Simulation summary

When the neutral Sn vacancy (V_Sn) (site 6 of 6) in ordered Cd0.5Zn0.5Sn3O4 (Pm, No. 6) (supercell of 32 atoms) is calculated with HISS, the density of states within about 0.4 eV of the Fermi energy is 0.099 states/eV per atom.